{"compound": "H-terminated Si(110) (one H per surface Si atom)", "system": "etch step H2O2(g) → H2O (near the surface, with no covalent bond to it) + O (on the site's own Si and its neighbour Si), with the surface's Si-Si parted (the first reaction of H2O2 near the Si-Si back bond of (*Si)(*SiH)SiF2; once the site has reacted with 1 HF), in-plane cell area of 1.25 nm²", "method": "HSE06-D3(BJ)//r2SCAN+rVV10 with a ωB97M-V cluster correction", "remark": "not checked against measurements", "adsorption energy E_ads before reaction (negative = exothermic) [eV]": -0.31, "ΔE_rxn from isolated reactants to product [eV]": -5.74}